- Mo3WS8 (Imm2): rev-vdW-DF2 E_f -1.02 eV/atom
- MnFe2CoGe2 (P3m1): PBE (remark: doubtful: it includes the strain energy of another functional's geometry) E_f -0.04 eV/atom
- Sn5Ge3C2 (Cm): PBE E_f 0.54 eV/atom
- K3TaNb2O9 (Cm): PBE (remark: doubtful: it includes the strain energy of another functional's geometry) E_f -2.58 eV/atom
- Al3NP2 (P3m1): revPBE E_f -0.61 eV/atom
- Nb2WMoO8 (Pmmm): PBEsol E_f -2.30 eV/atom
- Sr2Fe2OS2F2 (I4/mmm): PW91 (remark: doubtful: it includes the strain energy of another functional's geometry) E_f -2.04 eV/atom
- GeSiO4 (F-43m): PBE (remark: doubtful: it includes the strain energy of another functional's geometry) E_f -2.09 eV/atom
- Pb3Si3C4Ge2 (P3m1): PET-OMat-S (machine-learned potential) (remark: doubtful: it includes the strain energy of another functional's geometry) E_f 0.73 eV/atom
- TiTaSi2 (P-6m2): PBEsol E_f -0.46 eV/atom
- CaCrCl5 (C2/c): PET-OMat-S (machine-learned potential) E_f -1.76 eV/atom
- TiVCu2 (Pmm2): PBE E_f 0.13 eV/atom
- AgIn2Au (Cmmm): PET-OMat-S (machine-learned potential) E_f -0.01 eV/atom
- La3Sc3Tl2C2 (P-4m2): PBE (remark: doubtful: it includes the strain energy of another functional's geometry) E_f -0.36 eV/atom
- NaCuAl2O4 (P-6m2): PBE E_f -2.13 eV/atom
- Ni3Au3Sn2 (Pmm2): PBE E_f -0.02 eV/atom
- Cu2NI (C2): TPSS (remark: doubtful: it includes the strain energy of another functional's geometry) E_f 0.50 eV/atom
- NbV2MoSe6 (R3): PBEsol E_f -0.62 eV/atom
- TiNbSi2 (Immm): PBEsol E_f -0.54 eV/atom
- MoSeTe (P-6m2): PBE (remark: doubtful: it includes the strain energy of another functional's geometry) E_f -0.40 eV/atom
- LaMn2Os2B4 (P4_2): PBE E_f -0.41 eV/atom
- CrSBr (Pmmn): vdW-DF E_f -1.06 eV/atom
- GeScGaSe4 (I-4m2): PBEsol E_f -0.72 eV/atom
- MgLa12Fe6 (Immm): PBE E_f 0.05 eV/atom